Computed values

Crystal; Symmetry; Theory; Result
La2Co3RuP4; P-4m2, tetragonal; r²SCAN; volume 15 Å³/atom
Zr3Zn3O; Fd-3m; r²SCAN; "nearest neighbours (Zr–O) 2.26 Å; nearest neighbours (Zn–Zn) 2.60 Å"
Rb3Na2ScF9; P-3m1; r²SCAN; "magnetisation 0.048 T; spin polarisation at Fermi level -100 %"
NbMo8; I4/mmm; r²SCAN; "absorption of a small sphere in water (400 to 700 nm) 9.4 μm²/μm³; absorption of a small sphere in water (700 to 1350 nm) 4.1 μm²/μm³"